{"formula": "Cu(111) (bare) versus β-phase Si₃N₄(0001) terminated by OH at 6.0 per nm² and NH at 6.0 per nm²", "case": "initial uptake of HfCl4 after the inhibitor acetylacetone (enol) (100 Pa; a layer with a one-molecule gap in each cell wherever it stays), at 10 Pa precursor", "xc": "transition-state theory on r2SCAN+rVV10 (no better than guessing on published processes)", "remark": "this method missed its lab check on sticking probabilities; first steps on ideal surfaces, not a film's selectivity; the slab has a lower form; this approach missed its lab check on selectivity; uptake on Cu(111) may be too high; uptake on hydroxylated Si3N4 may be too low", "log10 of the uptake rate on Cu(111) over that on hydroxylated Si₃N₄ at 350 °C": 6.2}